Calculations on BeTe (space group P42/mnm) (-1% uniaxial strain along [110]) with HSE06 yield a calculated energy gap of 2.60 eV. Experiment gives unstrained BeTe (F-43m) a band gap of 2.8 eV (indirect).